{"compound": "α-cristobalite SiO2(101) with 4.9 single silanols per nm²", "system": "etch step (*NH)SiF2(CH3) + HF(g) → *NH2 + SiF3(CH3)(g) (HF breaking the last Si-N back bond), 1.63 nm² cell", "method": "r²SCAN+rVV10", "remark": "not checked against measurements", "reactant adsorption energy (negative if bound) [eV]": -0.50, "E(separated products) − E(separated reactants) [eV]": -0.53, "ΔE_rxn (separated reactants → separated products, best site found) [eV]": -0.64, "ΔE_rxn from isolated reactants to adsorbed products (before desorption) [eV]": -1.02, "desorption energy of the gas-phase product [eV]": 0.49}
{"compound": "the reaction SiHI3* → SiI3* + H* on Ni/Si-terminated NiSi(010) (axes b < a < c)", "method": "optB88-vdW//rev-vdW-DF2", "remark": "the same calculation in rev-vdW-DF2 missed its lab check; no saddle was found on the path; a reactant or product has no intact minimum", "energy of the highest point on the proposed path relative to the gas-phase reactant [eV]": -2.12}
{"compound": "otherwise H-terminated diamond (111) surface", "system": "reaction H(g) + SiH2Cl* → SiH2* + HCl(g) (abstraction by a radical) at a surface C atom, H on an adjacent C, 0.88 nm² surface cell", "method": "ωB97M-V//r²SCAN+rVV10", "remark": "r2SCAN+rVV10 missed its lab check on barriers", "barrier height referenced to the adsorbed state [eV]": 0.67, "ΔETS with reactants at infinite separation as reference [eV]": 0.70, "reverse barrier height with respect to the products in their adsorbed state [eV]": 0.72, "overall reaction barrier, maximum energy rise from any state to a subsequent state, including product desorption [eV]": 0.70}
{"compound": "bare Ru(0001)", "system": "gain peak (mostly the C-O stretch of CO bonded to W; the lower in wavenumber of 2 such) in the infrared difference spectrum (after less before, reacting groups only, field normal to the surface, 20 cm-1 line width) of the step W(CO)5* → W(CO)4* + CO* (earlier: W(CO)6 dissociates at its bond to CO), 1.0 nm² cell", "method": "r²SCAN+rVV10", "remark": "such values missed their lab check in r2SCAN+rVV10; the product may have lower forms", "ω_harm [1/cm]": 2052}
{"compound": "Ru2Si", "space_group": "Pnma", "system": "free-standing 0.7 nm thick (100) film, 16 atomic layers, both faces Ru-terminated and cut 0.18 Å above the next Si layer", "method": "r²SCAN", "remark": "magnetic here, unlike the bulk, perhaps spuriously", "separation of atomic planes 1 and 2 from the top after relaxation [angstrom]": 0.399, "separation of atomic planes 2 and 3 from the top after relaxation [angstrom]": 0.291, "separation of atomic planes 3 and 4 from the top after relaxation [angstrom]": 0.307}
{"compound": "a-InGaZnO (In:Ga:Zn = 2:3:1)", "system": "O atom (neighbours Ga at 1.87 Å (which has 4 O), Zn at 2.03 Å (4 O), In at 2.19 Å (4 O); 2.61 Å from the defect) at interstitial H (charge -1; as H on metal; nearest metals Ga at 1.6 Å, In at 1.9 Å, Ga at 2.9 Å, In at 3.3 Å and Ga at 3.4 Å)", "method": "r²SCAN", "remark": "such values missed their lab check; a learned potential made the glass; usually not the lowest form at this charge; includes a lasting rearrangement of the glass", "¹⁷O quadrupolar coupling constant C_Q [MHz]": 6.02, "asymmetry parameter of the nuclear quadrupole interaction": 0.21}
{"compound": "clean (100) surface of silicon with p(2×2) ordering of buckled dimers", "system": "Cl atom (bonded to Si of the surface) of the adsorbed product of the step SiCl3* → SiCl2* + Cl* (earlier: Si2Cl6 dissociates at its bond to SiCl3; SiCl3 = trichlorosilyl), at a coverage of 0.85/nm²", "method": "r²SCAN ΔSCF on r²SCAN+rVV10 geometries", "remark": "not checked against measurements; the product may have lower forms", "chemical shift ΔEb of the chlorine 2p3/2 binding energy relative to chlorine bonded to silicon in Si2Cl6 vapour [eV]": -2.46, "Cl 2p3/2 BE shift, initial-state part (reference: Cl bonded to Si in gas-phase Si2Cl6) [eV]": -0.53, "final-state contribution to the Cl 2p3/2 core-level shift relative to Cl bonded to Si in gas-phase Si2Cl6 [eV]": -1.93}
{"compound": "uncovered (0001) face of titanium", "system": "F atom (bonded to 3 Ti of the surface; one of 2 alike) of reacted hexafluoroacetylacetone (enol) (split into C5HF4O2 (on Ti), 2 × F (on Ti) and H (on Ti)), at a coverage of 0.84/nm²", "method": "RPBE ΔSCF on r²SCAN+rVV10 geometries", "remark": "not checked against measurements; other products may be lower", "core-level F 1s binding-energy shift (relative to F bonded to C in gaseous Hhfac, a mean over 6 such atoms, after adding the adsorbate-free surface's work function) [eV]": -4.23}
{"compound": "w-aluminum nitride", "system": "pair made of S incorporated on the N sublattice and Si incorporated on the Al sublattice (S_N–Si_Al), charge +1, spin 1/2, about Cs symmetry, nucleus: Si with 3 N at 1.77 to 1.78 Å and 1 S at 2.30 Å, part of the defect and with the most spin", "method": "DD-PBE0 on HSE06 geometries", "remark": "the isotropic part lacks core polarization", "²⁹Si isotropic hyperfine coupling constant [MHz]": -291, "A_dip(²⁹Si) (A∥ = A_iso + 2A_dip) [MHz]": -44.4}
{"compound": "GaAs (gallium arsenide)", "space_group": "F-43m, #216", "system": "ordered substitutional alloy with Te occupying 1/8 of the As sites, cell formula Ga8As7Te, SG F-43m, charge 0, tensile axis [111], other σij = 0", "method": "r²SCAN", "elastic strain energy per atom under a tensile strain of 1% [meV/atom]": 0.3, "elastic strain energy per atom under a tensile strain of 2.5% [meV/atom]": 2.9, "elastic strain energy per atom under a tensile strain of 5% [meV/atom]": 13.9, "elastic strain energy per atom under a tensile strain of 7.5% [meV/atom]": 33.1, "elastic strain energy per atom under a tensile strain of 10% [meV/atom]": 59.5, "elastic strain energy per atom under a tensile strain of 12.5% [meV/atom]": 91.5}
{"compound": "Me-amd* + SiI2* formation from SiI2N(C(CH3)(NCH3))(CH3)* on (110)-oriented, Co/Si-terminated CoSi2", "system": "Me-amd: N,N'-dimethylacetamidinate", "method": "harmonic transition-state theory on optB88-vdW//rev-vdW-DF2", "remark": "the same calculation in rev-vdW-DF2 missed its lab check on barriers; an adsorbate has partly split", "log10 of the backward rate constant in site⁻¹ s⁻¹ at 300 °C and unit coverages": 6.4}
{"compound": "Bi (bismuth)", "space_group": "R-3m, #166", "system": "brittle cleavage parallel to the (10-11) crystallographic plane, A7 structure, cleaved between atomic layers separated by 2.01 Å", "method": "RPBE on rescaled r²SCAN geometries", "remark": "not checked against measurements; may depend on the slab's thickness", "ideal work of separation to form two surfaces relaxed with (1×1) periodicity [J m-2]": 0.651}
{"compound": "H2 on Al/Cu-terminated θ-CuAl2(101)", "method": "optB88-vdW//rev-vdW-DF2", "remark": "the same calculation in rev-vdW-DF2 missed its lab check on binding energies", "Gibbs adsorption energy within the harmonic approximation at 200 °C and 10 Pa [eV]": 0.62, "Gibbs adsorption energy within the harmonic approximation at 300 °C and 10 Pa [eV]": 0.75, "Gibbs adsorption energy within the harmonic approximation at 400 °C and 10 Pa [eV]": 0.88}
{"compound": "hydroxylated (-111) surface of monoclinic HfO2 with 2.3 terminal OH/nm² and 2.3 bridging OH/nm²", "system": "band of the W-F stretch of F bonded to Hf and W (mixed with the Hf-F stretch of F bonded to Hf and W; skeletal bend at W bonded to five F and two O; one mode per cell) at the reacting site after the step O-H* + WF6 → O-WF5* + HF, supercell cross-section 1.3 nm²", "method": "r²SCAN+rVV10", "remark": "not checked against measurements; other bonds also changed, which the equation doesn't show; the product may have lower forms", "integrated IR absorption intensity per cell, polarised along the surface normal [km/mol]": 3.2}
{"compound": "nickel at the coincidence-lattice interface between the (111) face of Rh and the (0001) face of Ti", "system": "minimum-energy site, one solute / 1.00 nm², 16:13 surface supercell match, θ = 13.9°, Ti strains 1.6% and 1.6%", "method": "r²SCAN", "remark": "an idealized interface, with no sites tried inside the Ti; a lower structure may exist", "shortest Ni–Ti interatomic distance involving the solute [angstrom]": 2.27, "shortest Ni–Rh interatomic distance involving the solute [angstrom]": 2.50, "Hirshfeld magnetic moment of the Ni solute [μB]": 0.00, "Voronoi polyhedral volume of the Ni solute atom [Å³]": 12.8}
{"compound": "hydroxylated (001) face of anatase-phase TiO2 bearing 4.7 terminal OH groups per square nanometer", "system": "surface Ti atom (bonded to 5 O, and to O of the adsorbate; 1.6 Å below the adsorbate-free surface's top heavy atom) beside intact adsorbed O3, at a coverage of 0.78/nm²", "method": "PBEsol ΔSCF on r²SCAN+rVV10 geometries", "remark": "the real surface's full reconstruction is left out; less sure for a transition metal in a compound", "titanium 2p3/2 core-electron binding energy shift (ΔCEBE) from the same level in the substrate [eV]": 0.00}